First-principles data

orthorhombic RuNi4W [Cmmm, #65]
functional: r2SCAN
formation enthalpy: 0.01 eV/atom

monoclinic Zn2NpO10P2 [C2/m, #12]
functional: r²SCAN+U
formation enthalpy: -2.46 eV/atom

monoclinic Ga3Mg9La [C2/m, #12]
functional: r2SCAN
formation enthalpy: -0.19 eV/atom

orthorhombic V2TaRbO8 [Pnma, #62]
functional: r2SCAN
formation enthalpy: -2.73 eV/atom

monoclinic Zn3CuSc6 [P2_1/m, #11]
functional: r2SCAN
formation enthalpy: -0.26 eV/atom

orthorhombic AgGaS2 (silver thiogallate) [Pmn2_1, #31]
functional: r2SCAN
formation enthalpy: -0.53 eV/atom
experiment: AgGaS2 (I-42d): formation enthalpy -302.8 kJ/mol, or -0.7846 eV/atom (298 K, EMF)

NbFeAl2 [P4/mmm]
functional: r2SCAN
formation enthalpy: -0.28 eV/atom

Sc2Rh3Ir3 [Pmmm]
functional: r2SCAN
formation enthalpy: -0.66 eV/atom

tetragonal Ir12Rh3Mn [P4/mmm, #123]
functional: r2SCAN
formation enthalpy: -0.06 eV/atom

tetragonal Mg15Sc4Y [P4/mmm, #123]
functional: r2SCAN
formation enthalpy: -0.04 eV/atom

monoclinic Hg2Li2TeO6 [C2/m, #12]
functional: r2SCAN
formation enthalpy: -1.19 eV/atom

SrRhF6 [Fm-3m]
functional: r2SCAN
formation enthalpy: -2.66 eV/atom